Task: estimate the r²SCAN+rVV10 result for Ti_2/CH₃–Si(111) (one CH₃ on each top-layer Si atom) (lowest form found, unreacted with the surface) (remark: this method missed its lab check; may include a change of the surface itself; an atom lies within the surface; rests on an intact structure that is metastable against reacting with the surface; the flat form isn't level).
Answer: excess energy per atom relative to the bulk metal 3.17 eV and E_bind per atom, free-atom reference (positive = stable) 1.71 eV